DFT results

| formula | theory | energy change from the start [eV] |
|---|---|---|
| Si: silicon with 2 B and 1 N added, and 2 Si removed, in charge state −1, structure d6d95c | r²SCAN | -0.79 |